Ge₂SbTa [P3m1], on the lattice of VGe2Sb
functional: r2SCAN+rVV10
density of states within about 0.4 eV of the Fermi level: 0.503 states/eV per atom

CoMo [R-3m], +1.5% biaxial strain in the (0001) plane
functional: DFT-r2SCAN
density of states within about 0.4 eV of the Fermi level: 0.874 states/eV per atom
largest spin moment on one atom: 1.732 μB

AuLiSb [P4₂/mmc]
functional: DFT-r2SCAN
density of states within about 0.4 eV of the Fermi level: 0.377 states/eV per atom
energy relative to the F-43m order: 67.70 meV/atom

Ti3Mo3C2N4 [P3m1]
functional: MS2
density of states within about 0.4 eV of the Fermi level: 0.397 states/eV per atom

W2Sn2S7Se [Pm]
functional: PBE+D3(BJ)
density of states within about 0.4 eV of the Fermi level: 0.323 states/eV per atom

MnFeAs [P4/nmm]
functional: DFT (LDA)
density of states within about 0.4 eV of the Fermi level: 0.778 states/eV per atom
largest spin moment on one atom: 3.369 μB
measured: ordered moment 3.6 μB (for Mn, neutron diffraction)

B₂InN₃ [R32]
functional: r2SCAN+D3(BJ)
density of states within about 0.4 eV of the Fermi level: 0.260 states/eV per atom

SnSi2 [P3m1]
functional: PBE+rVV10L
density of states within about 0.4 eV of the Fermi level: 0.150 states/eV per atom

HfN₂Ti [P4/mmm], +1.5% shear strain between [110] and [001]
functional: DFT-PBE
density of states within about 0.4 eV of the Fermi level: 0.385 states/eV per atom
energy relative to the unstrained cell: 1.083 meV/atom
shear stress: 2.124 GPa

Ba₂Mn₂OSb₂ [P6₃/mmc], on the lattice of Ba2Mn2Bi2O
functional: DFT-PBEsol
density of states within about 0.4 eV of the Fermi level: 0.367 states/eV per atom
spin polarisation near the Fermi level: -22.87 %
largest spin moment on one atom: 3.547 μB

Cr₂N₈Ta₅W [C2/m]
functional: RPBE
density of states within about 0.4 eV of the Fermi level: 0.419 states/eV per atom
spin polarisation near the Fermi level: -0.24 %
largest spin moment on one atom: 0.819 μB

NbO₈W₃ [Cm], on the lattice of NbV3O8
functional: DFT-r2SCAN
remark: doubtful: a control may not isolate what it is meant to, or may not be quite as described
density of states within about 0.4 eV of the Fermi level: 0.380 states/eV per atom

hexagonal Mg₂Ni, +1% biaxial strain in the (11-20) plane, other dimensions held
functional: DFT-PBEsol
density of states within about 0.4 eV of the Fermi level: 0.506 states/eV per atom
energy relative to the unstrained cell: 1.672 meV/atom
mean in-plane stress, positive in tension: 1.632 GPa

CoScSi [Pnma]
functional: LDA (VWN)
density of states within about 0.4 eV of the Fermi level: 0.601 states/eV per atom

Hf₃S₅Te₅Zr₂ [P3m1], +0.5% biaxial strain in the (0001) plane
functional: DFT (LDA)
remark: doubtful
density of states within about 0.4 eV of the Fermi level: 0.220 states/eV per atom

C₂TaV [P-6], -2.4% biaxial strain in the (11-20) plane
functional: DFT-PBE
remark: doubtful: the average over energy may be far from the value at the Fermi level itself, and can even change the other way
density of states within about 0.4 eV of the Fermi level: 0.566 states/eV per atom

LiGaTe2 [P4/mmm]
functional: DFT-PBEsol
density of states within about 0.4 eV of the Fermi level: 0.416 states/eV per atom

NbSe₆Te₂W₃ [Pm]
functional: DFT-PBE
remark: doubtful
density of states within about 0.4 eV of the Fermi level: 0.280 states/eV per atom

Cu₂NiO₄ [Imma], -1.5% biaxial strain in the (001) plane
functional: PW91
density of states within about 0.4 eV of the Fermi level: 0.673 states/eV per atom
energy relative to the unstrained cell: 1.884 meV/atom
mean in-plane stress, positive in tension: -1.986 GPa

Co₆Ga₂Mn₃Si [I4/mmm]
functional: PW91
density of states within about 0.4 eV of the Fermi level: 0.458 states/eV per atom
spin polarisation near the Fermi level: 74.17 %
largest spin moment on one atom: 2.720 μB

Al₁₀MoW [P312]
functional: DFT-r2SCAN
density of states within about 0.4 eV of the Fermi level: 0.171 states/eV per atom

Mg2CeCu9 [P63/mmc], -3% biaxial strain in the (11-20) plane, other dimensions held
functional: DFT-r2SCAN
density of states within about 0.4 eV of the Fermi level: 0.703 states/eV per atom

C₇Ta₄Ti₃ [Cm], -2% biaxial strain in the (001) plane
functional: DFT-PBEsol
density of states within about 0.4 eV of the Fermi level: 0.290 states/eV per atom
mean in-plane stress, positive in tension: -14.20 GPa

FeMnNi₆ [Cmmm]
functional: DFT (LDA)
density of states within about 0.4 eV of the Fermi level: 0.991 states/eV per atom
spin polarisation near the Fermi level: -12.47 %
largest spin moment on one atom: 3.013 μB

Ta3AlC2 [P63/mmc], +1.5% uniaxial strain along [0001]
functional: LAK
density of states within about 0.4 eV of the Fermi level: 0.144 states/eV per atom

CoFe [C2/c]
functional: TPSS
density of states within about 0.4 eV of the Fermi level: 0.652 states/eV per atom
spin polarisation near the Fermi level: -53.28 %
largest spin moment on one atom: 2.679 μB
measured: Fe0.5Co0.5 (B2, Pm-3m): ordered moment 3 μB (for Fe, ordered alloy, approximate value, polarised neutron diffraction)

Bi₃BrCl₂Zn₆ [P31m]
functional: PBE+D3(BJ)
density of states within about 0.4 eV of the Fermi level: 0.199 states/eV per atom

Co4NiSi10 [Immm], at 8 GPa
functional: DFT-PBEsol
density of states within about 0.4 eV of the Fermi level: 0.276 states/eV per atom

AgZr2 [Fmmm]
functional: DFT-PBEsol
density of states within about 0.4 eV of the Fermi level: 0.713 states/eV per atom

B₇P₈Sc [Pmm2]
functional: PBE+D3(BJ)
density of states within about 0.4 eV of the Fermi level: 0.187 states/eV per atom

C₄CaZr [P2/m], P-1 order with 67% unlike pairs
functional: DFT (LDA)
density of states within about 0.4 eV of the Fermi level: 0.258 states/eV per atom

Fe₂MnNi₉ [Cmmm], +1.6% biaxial strain in the (001) plane, other dimensions held
functional: DFT (LDA)
density of states within about 0.4 eV of the Fermi level: 0.964 states/eV per atom
spin polarisation near the Fermi level: -27.10 %
largest spin moment on one atom: 3.077 μB